ordered Zn₀.₇₅Cd₀.₂₅Se₀.₅S₀.₂₅Te₀.₂₅ (Pmm2) by r²SCAN → D_calc 5.255 g/cm3, average nearest-neighbor distance ⟨d_NN⟩ 2.439 Å, lattice parameter along the a axis 4.124 Å, cell parameter along the b axis 8.205 Å, c lattice constant 5.848 Å, mean separation ⟨d⟩ between cadmium and its 4 closest neighbors 2.607 Å
ordered ZnSe₀.₅Te₀.₂₅S₀.₂₅ (100) surface (I4̄2m), 8.5 Å thick layer by r²SCAN → average nearest-neighbor distance ⟨d_NN⟩ 2.333 Å, vertical distance between the film's topmost and bottommost nuclei 6.417 Å, shortest interatomic distance d_min 2.194 Å
CrB-type NbB (Cmcm), (001) surface, 7.9 Å film by PBEsol (remark: doubtful) → electronic DOS in a window of about ±0.2 eV centered on the Fermi energy 0.294 states/eV per atom
Hg2ZnTe3 (P1), neutral Te vacancy (site 4 of 6), 24-atom cell by r²SCAN → average nearest-neighbor outward relaxation at the defect site -0.460 Å, max. displacement of host atoms 3.211 Å
ordered Sc₀.₆Al₀.₄N (C2/m) by PBEsol → enthalpy of formation -1.72 eV atom⁻¹
ordered Mg₀.₅Cd₀.₂₅Zn₀.₂₅O (112̄0) surface (P3m1), 5.1 Å thick layer by SCAN → ionization energy 5.79 eV
double perovskite LiBa₂ReO₆ (110) surface (Fm3̄m), 5.7 Å thick layer by PBEsol → ionization energy 5.41 eV
ordered Hf₀.₅Ti₀.₅Si₂ (010) surface (Amm2), 3.6 Å thick layer by BLYP (remark: doubtful: it includes the strain energy of another functional's geometry) → surface energy σ 1.49 J m-2
Co₂HfSi₂ (100) surface (I4/mmm), 3.7 Å thick layer by PBEsol → electronic DOS in a window of about ±0.2 eV centered on the Fermi energy 0.881 states/eV per atom
orthorhombic NiGe (Pnma), (010) surface, 3.4 Å film by LDA → surface energy σ 1.62 J m-2
Al₂Cu (100) surface (C2/m), 13.4 Å thick layer by r²SCAN → calculated bandgap 0.00 eV [expt.: bulk Al2Cu (Al2Cu type, I4/mcm): band gap = 0 eV (a metal, no gap)]
B1 ZnO (001) surface, 19.2 Å thick layer by PW91 → ionization energy 5.15 eV [expt.: ZnO (P63mc): ionisation energy = 7.82 eV (photoemission threshold)]
Hf₃S₄Se₂ (P3̄m1), neutral Cu interstitial (Cuᵢ), supercell size: 36 atoms by LDA (remark: doubtful) → net spin magnetization integrated over the cell 0.002 μ_B, maximum site-projected spin moment 0.000 μ_B
ordered Hf₀.₂₅Zr₀.₅Ti₀.₂₅Si₀.₇₅Ge₀.₂₅ (Pm) by PBE → electronic DOS in a window of about ±0.4 eV centered on the Fermi energy 0.353 states/eV per atom, mixing energy relative to HfTi₃Si₃Ge and HfZr₃Si₃Ge in the Pm structure 16.02 meV per atom
GeBi₂Te₄, 2D sheet, in-plane strain ε_xx = ε_yy = +1% by PBEsol → ionization energy 5.22 eV
ordered Ta₀.₅Nb₀.₅AsSb₀.₅P₀.₅ (Cm) by PBEsol → mean separation ⟨d⟩ between phosphorus and its 6 closest neighbors 2.727 Å, mean separation ⟨d⟩ between antimony and its 6 closest neighbors 2.772 Å
As₄SO₂Se₃, 2D sheet by PBE → calculated bandgap 0.74 eV
CuRu₃ (111) surface (Pm3̄m), 8.6 Å thick layer by PBEsol → surface energy σ 2.18 J m-2
NaC (110) surface (I4₁/acd), 11.8 Å thick layer by AM05 (remark: doubtful: it includes the strain energy of another functional's geometry) → surface energy σ 0.46 J m-2
InGaAlSb₃ (P3m1), neutral Al-on-Ga antisite defect (AlGa), 24-atom cell, chemical potentials of the pure elements by PBEsol → ΔE_f 0.01 eV
Fe₂CoPd (P4/mmm) by EAM (force field) → mean atomic volume 12.4 A^3/atom
MnCoSb₄ (110) surface (P2/m), 5.7 Å thick layer by PBEsol → surface energy σ 0.75 J m-2
Ag₂CuSb (100) surface (Pmn2₁), 9.2 Å thick layer by PBEsol → E_vac − E_F 4.37 eV
ordered Mg₀.₇₅Cd₀.₂₅Cu₂ (P4̄m2), neutral Cu-on-Mg antisite defect (CuMg) (next to 12 Cu and 4 Mg), 24-atom cell, chemical potentials of the pure elements by PBEsol → ΔE_f 0.86 eV